Simulation summary

| Compound | System | Functional | Remark | Change in apparent activation energy relative to the clean surface, both measured from the gas phase [eV] |
|---|---|---|---|---|
| elementary step TaCl5(ads) + Si(ads) → TaCl4(ads) + SiCl(ads) on Si-terminated TaSi2(10-12) at a precoverage of 11.8 Si nm⁻² | 1.53 nm² cell | r2SCAN+rVV10//rev-vdW-DF2 | the same calculation in rev-vdW-DF2 missed its lab check on clean surfaces' barriers; the surface itself rearranges; the clean surface was searched harder than the layer | 0.31 |
| HCOOH* decomposition into HCO* and OH* on the Rh(111) surface carrying 1.9 acac groups per nm² | 1.57 nm² cell, acac: acetylacetonate | optB88-vdW//rev-vdW-DF2 | the same calculation in rev-vdW-DF2 missed its lab check on clean surfaces' barriers; the clean surface's value is doubtful; the clean surface's cell may differ in width | -0.25 |
| decomposition of surface-bound SiH2I2 to surface-bound SiH2I and I on Si-terminated IrSi(011) (b < a < c) bearing an Cl precoverage of 8.9 per nm² | 1.57 nm² cell | r2SCAN+rVV10//rev-vdW-DF2 | the same calculation in rev-vdW-DF2 missed its lab check on clean surfaces' barriers; DFT didn't follow the whole path; it binds differently on the clean surface; the clean surface's value is doubtful | 0.72 |
| Cl–H bond scission in adsorbed HCl on Ir(111) with a Cl precoverage of 7.8 × 10^14 cm⁻² | 1.03 nm² cell | optB88-vdW//rev-vdW-DF2 | the same calculation in rev-vdW-DF2 missed its lab check on clean surfaces' barriers; the search may have missed a lower arrangement of the layer; it binds differently on the clean surface | 0.66 |
| the reaction Ru(cymene)(chd)* → Ru(chd)* + cymene* on Ru(10-15) precovered with 0.6 cymene per nm² | 1.69 nm² cell, chd: 1,3-cyclohexadiene, cymene: p-cymene | optB88-vdW//rev-vdW-DF2 | the same calculation in rev-vdW-DF2 missed its lab check on clean surfaces' barriers; the barrier may be far too high, as the path may not begin at the reactant's lowest pose; the search may have missed a lower arrangement of the layer; the clean surface was searched harder than the layer | 0.51 |
| reaction CoCp(CO)2* → CoCp(CO)* + CO* on Si-terminated CoSi2(111) precovered with 8.1 Cl per nm² | 1.49 nm² cell | optB88-vdW//rev-vdW-DF2 | the same calculation in rev-vdW-DF2 missed its lab check on clean surfaces' barriers; the surface itself rearranges; it binds differently on the clean surface | 1.25 |
| the reaction AlH3(N(CH3)3)* → AlH3* + N(CH3)3* on Al-terminated Al3Ta(110) precovered with 7.2 Br per nm² | 1.4 nm² cell | optB88-vdW//rev-vdW-DF2 | the same calculation in rev-vdW-DF2 missed its lab check on clean surfaces' barriers; the layer has a lower arrangement that the search missed; the surface itself rearranges; may include a further rebuilding of the surface; the saddle is mainly another motion than the bond's breaking; it binds differently on the clean surface | 0.58 |
| reaction SiHCl3* → SiHCl2* + Cl* on Si-terminated NiSi2(111) precovered with 8.7 Cl per nm² | 1.15 nm² cell | optB88-vdW//rev-vdW-DF2 | the same calculation in rev-vdW-DF2 missed its lab check on clean surfaces' barriers; the barrier may be too high, as the path starts above the reactants' lowest state; the surface itself rearranges; the layer rearranges into a higher form than its reference, and a lower one may exist; it binds differently on the clean surface | 2.46 |